| Crystal | Space group | System | Method | Remark | Result |
|---|---|---|---|---|---|
| cesium hexabromoselenate(IV) | Fm-3m, cubic | (001) biaxial strain, ε = +1% | GGA-PBEsol | - | E$_{strain}$ 0.378 meV per atom; mean in-plane stress σ$_∥$ (positive = tensile) 0.172 GPa |
| IrAl$_5$Cu | P-6m2, hexagonal | +4.5% biaxial strain parallel to (0001), zero out-of-plane strain | PET-OMAD-S (machine-learned potential) | - | E$_{strain}$ 35.62 meV per atom; mean in-plane stress σ$_∥$ (positive = tensile) 7.546 GPa |
| SnSSe | - | nanosheet, +4.8% in-plane biaxial strain | SCAN | - | E$_{strain}$ 47.70 meV per atom; average in-plane stress (tensile positive) 3.469 N/m |
| CsRbPb$_2$Sn$_2$O$_7$ | P3, trigonal | +1% [1-100] uniaxial strain | GGA-PBEsol | doubtful: the cells may differ in a second way, such as a distortion that only some of them made, so their differences needn't come from the stated change | E$_{strain}$ -0.645 meV per atom; applied uniaxial stress (σ > 0 for tension) 0.540 GPa |
| CdSiCS | P3m1, trigonal | -1% [0001] uniaxial strain | SevenNet-0 (machine-learned potential) | - | E$_{strain}$ 1.247 meV per atom; applied uniaxial stress (σ > 0 for tension) -2.510 GPa |
| IrCo | R-3m, rhombohedral | +1.6% [11-20] uniaxial strain | PET-OMat-S (machine-learned potential) | not the ground state | E$_{strain}$ 3.795 meV per atom; applied uniaxial stress (σ > 0 for tension) 5.745 GPa |
| rock-salt tantalum(IV) carbide | - | uniaxial [111] strain of +1.5%, laterally clamped | GGA-PBE | doubtful: it includes the strain energy of another functional's geometry | E$_{strain}$ -3.024 meV per atom |
| ScCu$_3$In$_2$O$_6$ | C2/m, monoclinic | uniaxial [100] strain of -2.25%, laterally clamped | MACE-MPA-0 (machine-learned potential) | - | E$_{strain}$ 6.375 meV per atom; applied uniaxial stress (σ > 0 for tension) -6.620 GPa |
| ZrNbCN | P4/mmm | -0.5% uniaxial strain along [001] | CHGNet 0.3.0 (machine-learned potential) | - | E$_{strain}$ 0.206 meV per atom; applied uniaxial stress (σ > 0 for tension) -1.170 GPa |
| In2PAs | P-4m2 | +4.5% uniaxial strain along [001] | RPBE | - | E$_{strain}$ 9.007 meV per atom; applied uniaxial stress (σ > 0 for tension) 2.418 GPa |
| Ga$_3$AlSb$_2$As$_2$ | Pmm2, orthorhombic | +3% biaxial strain parallel to (100), zero out-of-plane strain | PET-OMat-S (machine-learned potential) | - | E$_{strain}$ 17.53 meV per atom; mean in-plane stress σ$_∥$ (positive = tensile) 3.265 GPa |
| Pb$_2$SnTiO$_6$ | Amm2, orthorhombic | (001) biaxial strain, ε = -0.5% | GGA-PBEsol | - | E$_{strain}$ 0.435 meV per atom; mean in-plane stress σ$_∥$ (positive = tensile) -0.980 GPa |
| Sn$_2$GeSi | P3m1, trigonal | (0001) biaxial strain, ε = +1.5% | LAK | - | E$_{strain}$ 5.217 meV per atom; mean in-plane stress σ$_∥$ (positive = tensile) 1.879 GPa |
| PtSSe | - | nanosheet, -1% in-plane biaxial strain | GFN1-xTB (tight binding) | - | E$_{strain}$ 1.741 meV per atom; average in-plane stress (tensile positive) -0.730 N/m |
| SiGe | Cm, monoclinic | (001) biaxial strain, ε = +3% | GFN1-xTB (tight binding) | - | E$_{strain}$ 18.71 meV per atom; mean in-plane stress σ$_∥$ (positive = tensile) 4.091 GPa |
| MnS | R-3m | +1.6% biaxial strain in the (0001) plane, other dimensions held | SevenNet-0 (machine-learned potential) | - | E$_{strain}$ 3.588 meV per atom; mean in-plane stress σ$_∥$ (positive = tensile) 2.074 GPa |
| Bi$_4$SeTe$_5$ | - | nanosheet, uniaxial strain of +3.6% in the sheet plane, transverse to the shortest primitive vector | PET-OMAD-S+D3(BJ) (machine-learned potential) | - | E$_{strain}$ 5.387 meV per atom; 2D uniaxial stress σ (positive in tension) 1.519 N/m |
| ordered Hg0.5Cd0.5Se0.25S0.25Te0.5 | Pmm2 | ε_biax = +1% in the (001) plane, all other strains zero | DFT-LDA | - | E$_{strain}$ 1.821 meV per atom; mean in-plane stress σ$_∥$ (positive = tensile) 1.081 GPa |
| TiWSi$_4$ | Amm2, orthorhombic | -2% [100] uniaxial strain | PET-MAD-S 1.6 (machine-learned potential) | - | E$_{strain}$ 2.706 meV per atom; applied uniaxial stress (σ > 0 for tension) -2.944 GPa |
| Pb5CdTe6 | C2/m | +2% uniaxial strain along [100], other dimensions held | GFN1-xTB (tight binding) | - | E$_{strain}$ 4.759 meV per atom; applied uniaxial stress (σ > 0 for tension) 2.425 GPa |
| C14 Laves phase TiFe2 | P63/mmc | -1.5% biaxial strain in the (0001) plane | SevenNet-l3i5 (machine-learned potential) | - | E$_{strain}$ 0.741 meV per atom; mean in-plane stress σ$_∥$ (positive = tensile) -0.826 GPa |
| InAlPSb | Pmm2 | +1.5% uniaxial strain along [100] | optB88-vdW | - | E$_{strain}$ 1.537 meV per atom; applied uniaxial stress (σ > 0 for tension) 1.151 GPa |
| titanium monoaluminide | P-6m2, hexagonal | (11-20) biaxial strain, ε = -1.6% | EAM (force field) | - | E$_{strain}$ 3.280 meV per atom; mean in-plane stress σ$_∥$ (positive = tensile) -1.871 GPa |
| Al$_2$AsSb | R3m, rhombohedral | +1.2% shear, axes [0001] and [1-100] | GGA-PBEsol | - | E$_{strain}$ 0.338 meV per atom; shearing stress 0.344 GPa |